{"compound": "ordered Mg0.25Hg0.75S0.75Te0.25", "space_group": "Pmn2_1", "method": "r2SCAN-L", "calculated direct band gap [eV]": 0.530}
{"compound": "Zn3S2Te", "space_group": "P3m1", "method": "PBEsol0", "calculated direct band gap [eV]": 1.835}